## gaseous MgH(NEt2), name: (diethylamido)hydridomagnesium
ωB97M-V//ωB97X-D3(BJ) results
energy change of the cation on relaxation from the neutral geometry: -0.24 eV